crystal & space group & system & theory & remark & result & observed \\
\hline
trigonal BaIrPtO6 & P312 & - & r²SCAN & doubtful: the gap is so narrow that the bands may be crossed or inverted & calculated electronic band gap 0.13 eV & - \\
orthorhombic zirconium monoboride (ZrB) & Pnma & - & mBEEF & - & mean density of states in a window of roughly ±0.2 eV centred on E_F 0.588 states/eV per atom & - \\
trigonal NaCrSe2 & P-3m1 & P = 3 GPa & DSH & - & max. atomic spin moment m_s 3.149 μ_B & NaCrSe2 (R-3m) at ambient pressure: ordered moment 2.3 μB (for Cr, neutron diffraction) \\
wolframite-type gallium niobate & - & - & TPSS & doubtful: it includes the strain energy of another functional's geometry & ΔE_f -2.37 eV/atom & - \\
hexagonal SrAu3Ni2 & P6/mmm & - & vdW-DF-cx & - & ΔE_f -0.24 eV/atom & - \\
cubic cesium hexachlorotantalate (CsTaCl6) & F-43m & - & PBEsol & - & bulk elastic modulus 6 GPa & - \\
triclinic C9H7N3OSe & P-1 & - & HSE06+D3 & - & calculated direct band gap 3.057 eV & - \\
tetragonal TiNi6Pb & P4/mmm & - & r²SCAN+rVV10 & - & V/N 12.2 Å³/atom & - \\
Mn4Pt2CuAu & C222 & - & r²SCAN & - & net magnetic moment μ 0.01 μB per atom & - \\
C3H5AuIN & P21/m & - & DD-RSH-CAM & - & calculated electronic band gap 5.80 eV & - \\
monoclinic ZrPt2Se6 & C2/m & biaxially strained by +1.2% in the (001) plane & HSE06+D3 & - & distance from platinum to the furthest atom in its first coordination sphere 2.565 Å & - \\
tetragonal BaFeCoP2 & I-4m2 & - & r²SCAN+rVV10 & - & mean density of states in a window of roughly ±0.4 eV centred on E_F 0.467 states/eV per atom & - \\